Calculated properties

vdW-DF-C09 predicts that As1 W1 (Cmcm, orthorhombic) (remark: doubtful: it includes the strain energy of another functional's geometry) has a formation energy per atom of 0.24 eV/atom.

MACE-MPA-0 (machine-learned potential) predicts that ordered TlBr0.8I0.2 (C2/m, monoclinic) has a formation energy per atom of -0.97 eV/atom.

GGA-PBEsol gives Ag1 Al3 Cu12 (C2/m, monoclinic) (remark: doubtful: it relaxed to a cell whose proportions differ from the given one's by over 8%) a formation energy per atom of -0.12 eV/atom.

r2SCAN+D3(BJ) gives Ge6 Ta1 Ti2 (C222, orthorhombic) a formation energy per atom of -0.39 eV/atom.

r²SCAN gives Cu2SiTe4 (I-42m) a formation energy per atom of -0.07 eV/atom.

HSE gives Mg4In3Ga (P4/mmm) (remark: doubtful: it includes the strain energy of another functional's geometry) a formation energy per atom of -0.12 eV/atom.

GGA-PBEsol predicts that ordered Mg0.25Zn0.25Hg0.5Se0.25Te0.75 (Pmm2, orthorhombic) has a formation energy per atom of -0.42 eV/atom.

GGA-PBEsol predicts that O1 Pb3 Sn1 (Pm-3m, cubic) has a formation energy per atom of -0.34 eV/atom.

r²SCAN predicts that ordered Pd2NiSi3.5Ge0.5 (Cm, monoclinic) has a formation energy per atom of -0.28 eV/atom.

r2SCAN+SOC gives Au1 Ba2 Ca1 (R3m, rhombohedral) (remark: doubtful: it includes the strain energy of another functional's geometry) a formation energy per atom of -0.37 eV/atom.

PET-OMat-S (machine-learned potential) predicts that Co1 Cu4 (R-3m, rhombohedral) has a formation energy per atom of 0.06 eV/atom.

r²SCAN gives IrCo5Al6 (Cmmm) a formation energy per atom of -0.62 eV/atom.

r2SCAN+rVV10 gives monoclinic La2MnNiO6 a formation energy per atom of -2.92 eV/atom.

r2SCAN+D3(BJ) predicts that Cu1 Ni2 S6 (C2/m, monoclinic) has a formation energy per atom of -0.33 eV/atom.

GGA-PBEsol predicts that Ag2 Ga1 Sr2 (C2/c, monoclinic) has a formation energy per atom of -0.32 eV/atom.

r²SCAN gives As2 Ga5 N3 (C2, monoclinic) a formation energy per atom of -0.34 eV/atom.